First-principles data

orthorhombic titanium disilicide in Cmcm, C bound to the Si vacancy, preferred of the inequivalent Si sites, C surrounded by 2 Si and 2 Ti, vacancy creation energy included, references: diamond for C, pure Si for the removed atom | r2SCAN meta-GGA (remark: not checked against measurements) | E_sol (no ZPE): 1.99 eV
WC in P-6m2, N trapped at a vacancy of W, N next to 5 W and 1 C, host C displaced off the lattice sites, including the vacancy's formation, N taken from N2 gas, removed W referred to the pure element | r2SCAN meta-GGA (remark: not checked against measurements) | E_sol (no ZPE): 5.86 eV | ZPE-corrected solution energy: 5.89 eV
tetragonal dititanium nitride in P4_2/mnm, Cl bound to the N vacancy, relative to the defect-free crystal, Cl adjacent to 6 Ti, HCl as Cl source and H2 as by-product, pure N as reservoir for the removed N | r2SCAN meta-GGA (remark: not checked against measurements) | E_sol (no ZPE): 5.13 eV | ZPE-corrected solution energy: 5.15 eV
single interstitial Ge atom in a-Ta2N, initially placed in the largest voids and relaxed, averaged over sites | r2SCAN meta-GGA (remark: not checked against measurements; a learned potential made the glass; the glass settled further at some sites) | incorporation energy with respect to bulk Ge: -0.30 eV
Si-rich a-SiN:H with 13 at.% H (Si52N56H16 model), one N2 molecule, min.-energy site, 1 cell, d(center–nearest atom) = 2.39 Å in pristine glass, min. contact d(N···H) = 2.32 Å | rev-vdW-DF2 on r2SCAN+rVV10 geometries (remark: not checked against measurements; the glass is a bond-switching model; for the intact gas, which may also react with the glass) | solution energy (relative to the free gas, negative if bound): 0.04 eV
tetragonal niobium trialuminide in I4/mmm, substitutional W impurity at the Nb site (WNb), rich limits from the elemental reference phases or the onset of spontaneous vacancy formation, neglecting secondary compound phases | r2SCAN meta-GGA (remark: not checked against measurements) | defect formation energy of dissolved W, Nb-rich chemical potentials, bulk W reference: 1.07 eV | defect formation energy of dissolved W, Al-rich chemical potentials, bulk W reference: -0.85 eV
single interstitial Ca atom in a-La2O3, q = +2 e, Fermi level in mid-gap, arithmetic mean over the global-minimum sites of the cells | PBEsol on r2SCAN geometries (remark: not checked against measurements; a learned potential made the glass; the glass settled further in some cells) | incorporation energy with respect to bulk Ca: -3.57 eV | E_sol vs. isolated Ca atom: -5.68 eV
Nb2N in P-31m, interstitial Cr | optB86b-vdW on r2SCAN geometries (remark: not checked against measurements; it pushes an atom of N off its site) | heat of solution of Cr from bulk chromium: 5.14 eV